Simulation summary

We ran DFT (PBEsol) on orthorhombic CrTiF5 [Immm, No. 71] (remark: without LO-TO splitting) and found that its highest zone-center phonon is 595 cm-1.